Formula & Space group & Case & Functional & Remark & Defect formation energy [eV] \\
\hline
Ti5B2Se & I4/mcm & neutral H interstitial, 32-atom cell, from the pure elements & DFT (r2SCAN) & - & -1.11 \\
PdBiS & P213 & neutral Pd-on-S antisite, 24-atom cell, from the pure elements & rMS-RPBEl & doubtful: it includes the strain energy of another functional's geometry & 0.98 \\